First-principles data

| Formula | Symmetry | Functional | Highest longitudinal-optic (LO) polar mode frequency [cm⁻¹] |
|---|---|---|---|
| GeO5Sc2 | C2/c | DFT (r2SCAN) | 871 |